At the GFN1-xTB (tight binding) level, Sn<sub>2</sub>Ge<sub>4</sub>SiC [Fmm2, no. 42] (uniaxial [001] strain of +2.4%) shows an energy difference ΔE with respect to the unstrained lattice of 2.538 meV/atom and a longitudinal stress in uniaxial tension (+) or compression (−) of 1.543 GPa.
According to DFT-r2SCAN, CuSnO<sub>3</sub> [Pnma, no. 62] has a volume per atom of 11.0 Å³ per atom.
According to DFT-HSE06, CdAlSiN3 [P21] has a calculated energy band gap of 3.27 eV.
According to AM05, In<sub>2</sub>BiSbS<sub>6</sub> [Pmn2<sub>1</sub>, no. 31] (remark: doubtful: it includes the strain energy of another functional's geometry) has a formation energy per atom of -0.40 eV atom⁻¹.
According to DFT-r2SCAN, Ru3Cu2Ag [P3m1] has a mass per unit volume of 10.87 g/cm3, an average distance from each atom to its closest neighbor of 2.621 angstrom, an a-axis length of 2.683 angstrom, a cell parameter along the c axis of 13.19 angstrom and an average Cu-site bond length (12 nearest neighbors) of 2.677 angstrom.
According to rVV10, SrGe<sub>2</sub>Br<sub>6</sub> [C2/m, no. 12] has a formation energy per atom of -1.37 eV atom⁻¹.
At the DFT-PBEsol level, GaBP<sub>2</sub> [R3m, no. 160] shows a calculated energy band gap of 0.30 eV.
According to DFT-HSE06, SrGe<sub>2</sub>BrCl<sub>5</sub> [Cm, no. 8] has a conduction-band effective mass of 0.71 mₑ.
According to DFT-PBEsol, Ni2Ru3 [R-3m] has a C<sub>33</sub> of 538.1 GPa, a C<sub>44</sub> of 129.7 GPa, a Poisson's ratio (Voigt–Reuss–Hill average) of 0.296, a polycrystalline P-wave velocity of 6.434 km s⁻¹, a polycrystalline shear wave velocity of 3.461 km s⁻¹ and a Debye temperature from elastic constants of 497.5 K.
According to HSE06+D3, Y<sub>2</sub>H<sub>2</sub>SeS<sub>3</sub> [Pm, no. 6] has a mass per unit volume of 3.274 g/cm3, an average distance from each atom to its closest neighbor of 2.047 angstrom, an a-axis length of 5.497 angstrom, a b-axis length of 4.055 angstrom, a cell parameter along the c axis of 8.078 angstrom and a conventional unit cell angle β of 90.43 degrees.
According to PET-OMAD-S (machine-learned potential), LiZr<sub>3</sub> [P6<sub>3</sub>/mmc, no. 194] has a C<sub>44</sub> of 26.50 GPa, a Poisson's ratio (Voigt–Reuss–Hill average) of 0.318, a polycrystalline P-wave velocity of 4.416 km s⁻¹, a polycrystalline shear wave velocity of 2.281 km s⁻¹ and a Debye temperature from elastic constants of 278.6 K.
According to DFT-PBEsol, InGa<sub>5</sub>B<sub>2</sub>Sb<sub>8</sub> [R3m, no. 160] (uniaxial [11-20] strain of -1%) has a lowest optical phonon frequency at Γ (imaginary shown as negative) of 22.55 cm^-1.
According to GW (G0W0 from HSE06), SrO<sub>2</sub> [Cmcm, no. 63] (uniaxial [001] strain of +2.25%) has a calculated energy band gap of 5.80 eV.
At the DFT-HSE06 level, CaZn<sub>2</sub>Al<sub>2</sub> [P4/nmm, no. 129] (remark: without LO-TO splitting) shows a top zone-centre optical mode of 310 cm^-1.
According to DFT (LDA), TaNbAsP [Pmm2, no. 25] (remark: doubtful: it includes the strain energy of another functional's geometry) has a formation energy per atom of -0.87 eV atom⁻¹.
According to PBEsol+DMFT, MoTlOCl4 [C2] (+1.5% biaxial strain in the (100) plane, other dimensions held) has a calculated energy band gap of 0.78 eV.
At the PET-MAD-S 1.6 (machine-learned potential) level, TiZrSn<sub>2</sub>As<sub>2</sub> [P4mm, no. 99] shows a C<sub>44</sub> of 13.41 GPa and a Poisson's ratio (Voigt–Reuss–Hill average) of 0.355.
At the DFT-PBEsol level, CaSnSb<sub>2</sub>O<sub>8</sub> [Cmmm, no. 65] (remark: doubtful: it relaxed to a cell whose proportions differ from the given one's by over 8%; without LO-TO splitting) shows a top zone-centre optical mode of 739 cm^-1.
At the MS2 level, TaCuSn [P6<sub>3</sub>/mmc, no. 194] shows an electronic density of states near the Fermi level (within about 0.2 eV) of 0.822 states/eV per atom.
At the DFT-PBEsol level, Hf<sub>2</sub>Zr<sub>3</sub>TaCu<sub>2</sub> [I4mm, no. 107] shows a formation energy per atom of -0.02 eV atom⁻¹.
According to HSE06+D3(BJ), Mo2W2Se7S [Cm] (-1.5% uniaxial strain along [001]) has a calculated energy band gap of 1.39 eV.
At the optB88-vdW level, Cs2LiIrCl6 [Fm-3m] (remark: doubtful: it includes the strain energy of another functional's geometry) shows a formation energy per atom of -1.65 eV atom⁻¹.
At the SevenNet-0+D3(BJ) (machine-learned potential) level, CuSiO<sub>3</sub> [Pmma, no. 51] ((001) biaxial strain, ε = -1%) (remark: not the ground state; without LO-TO splitting) shows a top zone-centre optical mode of 913 cm^-1.
According to DFT-HSE06, Mg<sub>3</sub>Rh<sub>2</sub>Cu [Cmmm, no. 65] has an electronic density of states near the Fermi level (within about 0.2 eV) of 0.174 states/eV per atom, an arithmetic mean of the Voigt and Reuss shear moduli of 57.62 GPa, a Young's modulus (Voigt–Reuss–Hill average) of 146.4 GPa, a Poisson's ratio (Voigt–Reuss–Hill average) of 0.270, a polycrystalline P-wave velocity of 5.358 km s⁻¹ and a polycrystalline shear wave velocity of 3.007 km s⁻¹.